First-principles data

marcasite-type NiAs2, +0.8% isotropic strain within the (001) plane by SCAN → calculated band gap Eg 0.00 eV; vs measured: unstrained NiAs2 (β, rammelsbergite, marcasite type, Pnnm): band gap = 0.05 eV (ceramic, thermal gap, approximate, from data at 400-500 K, resistivity vs temperature)